Calculated properties

Crystal & Symmetry & System & Functional & Remark & Result \\
\hline
Na2MoCl5F & Cm & - & LDA & doubtful: it includes the strain energy of another functional's geometry & E_f -1.86 eV atom⁻¹ \\
WNbSi3C5 & No. 156 & - & r²SCAN & - & lattice constant a 3.142 Å; cell length c 13.53 Å \\
PtFrF6 & No. 166 & - & PBEsol & - & lattice constant a 5.724 Å; cell length c 15.94 Å \\
BiAgCa & No. 36 & point defect Cd_Ag, substituted fraction x = 1/8 & r²SCAN+D3(BJ)+SOC & doubtful: it includes the strain energy of another functional's geometry & substitutional energy 0.72 eV \\
Rh5Y2P2 & No. 123 & - & HSE06 & - & density of states within about 0.4 eV of the Fermi energy 0.343 states/eV per atom \\
Zn2ZrSb & No. 119 & - & r²SCAN-L & - & density of states within about 0.2 eV of the Fermi energy 0.389 states/eV per atom; mean magnitude of the group velocity on the Fermi surface 4.916 10⁵ m/s \\
Ag2KSbSe4(100) slab & No. 121 & 7.0 Å thin film & HSE06 & doubtful: the cells may differ in a second way, such as a distortion that only some of them made, so their differences needn't come from the stated change & theoretical minimum direct band gap 1.927 eV \\
TlK2Br3(001) slab & No. 71 & 7.0 Å thin film & mTASK & - & valence band maximum below the vacuum level 5.14 eV \\
ZnNi2La2(100) slab & No. 71 & 8.6 Å thin film & HSE12s+SOC & doubtful: it includes the strain energy of another functional's geometry & surface energy γ 1.02 J/m^2 \\
Nb2CrB2 & P4/mbm & - & PBEsol+SOC & - & density of states within about 0.4 eV of the Fermi energy 0.357 states/eV per atom \\
Zn3Cu3Au2 & No. 47 & neutral point defect C_i, 32-site supercell, all Δμ = 0 relative to the elemental phases & HSE06 & doubtful: it includes the strain energy of another functional's geometry & formation energy 3.31 eV \\
ordered Mg0.5Cd0.25Zn0.25O(100) slab & No. 121 & 7.1 Å thin film & vdW-DF2 & doubtful: it includes the strain energy of another functional's geometry & surface energy γ 2.26 J/m^2 \\